DFT results

rhombohedral Zr3C in #166 by PBEsol → calculated band-gap energy 0.00 eV
tetragonal SrRu2GeAs in #107 by PET-OMAD-S (machine-learned potential) → E_form -0.60 eV per atom
rhombohedral Ta5W2(0001) in #166, 19.5 Å slab by HISS → electronic DOS in a window of about ±0.2 eV centered on the Fermi energy 0.826 states/eV per atom
orthorhombic CoNi3Al3(100) in #44, 6.6 Å slab by r2SCAN+rVV10 (remark: doubtful: it includes the strain energy of another functional's geometry) → surface formation energy 2.27 J/m^2
orthorhombic TaPtSe5 in #63, two-dimensional crystal, 1L nanosheet by r2SCAN+D3(BJ) → work function φ 5.60 eV
orthorhombic diarsenic pentaselenide in #43, Bi_{Se} (next to 2 As), 1 out of 20 by WC → calculated largest spacing between adjacent energy levels near the Fermi level 0.225 eV, calculated gap between the highest occupied and lowest unoccupied levels 0.000 eV
orthorhombic Mn2Co3Al(010) in #65, 11.9 Å slab by r2SCAN → electronic DOS in a window of about ±0.2 eV centered on the Fermi energy 0.683 states/eV per atom, spin polarization near E_F 25.34 %, maximum local spin moment 3.555 Bohr magnetons
tetragonal Zr2Ir2CoNiAl2 in #115 by GAM → electronic DOS in a window of about ±0.4 eV centered on the Fermi energy 0.542 states/eV per atom, spin polarization near E_F 23.05 %, maximum local spin moment 1.348 Bohr magnetons
monoclinic HfMoSn2Se8 in #12 by HSE12s (remark: not the ground state) → maximum local spin moment 1.650 Bohr magnetons
orthorhombic Cu2Pt2NiAl5 in #38 by PBEsol → bulk modulus B_0 163 GPa
monoclinic ordered ZnSe0.2Te0.8 in #8 by r2SCAN → calculated band-gap energy 1.64 eV
monoclinic YSc5S6(010) in #12, 16.5 Å slab by BEEF-vdW → calculated band-gap energy 0.00 eV
LaVN2 in P31, P substituting for N, 1 in 18 by HSE06 (remark: doubtful: it includes the strain energy of another functional's geometry) → energy of substitution 1.58 eV
hexagonal WCoGe(10-10) in #189, 5.2 Å slab by r2SCAN+rVV10 → total magnetic moment per atom 0.59 Bohr magnetons per atom
tetragonal DyNiSb2 in #129 by HISS → total magnetic moment per atom 1.27 Bohr magnetons per atom
monoclinic Ba2Cu4Zn5 in #12 by r2SCAN+SOC (remark: doubtful: it includes the strain energy of another functional's geometry) → E_form -0.09 eV per atom
trigonal Sr3RhIn3Sn2 in #157, neutral Vac_{Sn}, 27-atom supercell, elemental reference states by N12 (remark: doubtful: it includes the strain energy of another functional's geometry) → E_f 1.05 eV
monoclinic ZrSn3Se8 in #10, two-dimensional crystal, 1L nanosheet by rVV10 → ionization potential 6.16 eV
orthorhombic La3InGe in #69 by MACE-MPA-0 (machine-learned potential) → bulk modulus B_0 48 GPa
monoclinic SnPt4S10 in #12, neutral Vac_{S} (site 4 of 5), supercell size: 30 atoms by rVV10 → calculated largest spacing between adjacent energy levels near the Fermi level 0.283 eV, calculated gap between the highest occupied and lowest unoccupied levels 0.283 eV
vacancy-ordered double perovskite rubidium hexachlorozirconate in #225 by HSE06 → calculated band-gap energy 5.00 eV
tetragonal CaLa(110) in #129, 10.5 Å slab by WC (remark: doubtful: it includes the strain energy of another functional's geometry) → surface formation energy 0.82 J/m^2
cubic zirconium trialuminide(111), 11.8 Å slab by HSE06 → work function φ 4.43 eV; vs observed: ZrAl3 (phase not stated): work function = 3.31 eV (1400 K, approximate)
Ga2TeSe in C2/m, sheet, 1 layer by r2SCAN+rVV10 → CBM effective mass 0.21 mₑ